Simulation summary

LDA gives W3MoS8 (Imm2) (+2.25% biaxial strain in the (010) plane) an effective mass of electrons of 0.53 mₑ.
optB88-vdW predicts that WMo3S3Te5 (Cm, no. 8) has an effective mass of electrons of 0.65 mₑ.
GFN1-xTB (tight binding) predicts that Mo2SSe3 (P3m1, no. 156) (+1.2% uniaxial strain along [0001]) (remark: doubtful: it relaxed to a cell whose proportions differ from the given one's by over 8%) has an effective mass of electrons of 0.89 mₑ.
r²SCAN gives NiZrO3 (R3c, no. 161) (remark: doubtful) an effective mass of electrons of 5.03 mₑ.